DFT results

α-cristobalite SiO2(101) with 4.9 single silanols per nm², band of the O-H stretch of hydrogen-bonded OH bonded to Si (the lower in wavenumber of 2 such; one mode per cell) at the reacting site after the step O-H* + SiMe2(NMe2)2 → O-SiMe2(NMe2)* + HNMe2, 1.6 nm² cell
functional: PBEsol
remark: the product may have lower forms
average length of the stretching bonds: 1.082 Å